When a surface N atom (bonded to H and 2 Si; donating an H bond to N; 1.7 Å below the adsorbate-free surface's top heavy atom) beside reacted CF3COOH (split into C2F3O2 (on Si) and H (on N)) on a-Si3N4 with 4.3 NH2/nm² and 4.3 NH/nm² (areal coverage of 0.86 per square nanometer) is calculated with PBEsol ΔSCF on r2SCAN+rVV10 geometries (remark: its lab check passed, but had no case like this; one small patch, and a learned potential made the glass; the surface is metastable, as it has a lower form; other products may be lower), the N 1s XPS peak position on a binding-energy scale zeroed at the adsorbate-free surface's vacuum level and calibrated with one measured line is 401.66 eV and the XPS chemical shift of N 1s from the substrate component is 0.50 eV.